## Rh2Pd7 (Fmmm)
r2SCAN results
remark: doubtful
incompressibility: 192 GPa